First-principles data

Compound, Space group, Theory, "Optical dielectric constant (real part, 633 nm)", Imaginary part of the dielectric constant at a wavelength of 633 nm
Y5Sc3S8, "R-3m, #166", DFT-r2SCAN, -6.9, 1.9